{"compound": "Ca-Ag-Au-Bi compound Ca₄Ag₂AuBi", "space_group": "R-3m, rhombohedral", "method": "GGA-PBEsol", "remark": "doubtful: the cell and its end members may not have kept one structure", "enthalpy of mixing ΔH_mix from the R-3m end members Ca₄Ag₃Bi and Ca₄Au₃Bi [meV per atom]": -5.816}